Computed values

melt-quenched amorphous InGaZnO$_4$ (quench rate 3 K/ps), Zn atom (bonded to 5 O; 2.84 Å from the defect) at interstitial H (charge -1; as H on metal; nearest metals Zn at 1.6 Å, Ga at 2.0 Å, Zn at 2.2 Å, Zn at 2.8 Å and Ga at 2.9 Å); r²SCAN (remark: not checked against measurements; a learned potential made the glass; usually not the lowest form at this charge; without the cell's charged background, about 0.2 eV higher per unit of positive charge; with the core hole its sign may differ); initial-state Zn 1s core-level shift (CLS) from the mean Zn binding energy in the defect-free film: 0.04 eV; initial-state chemical shift of the Zn 1s XPS binding energy from the same atom's defect-free value: 0.10 eV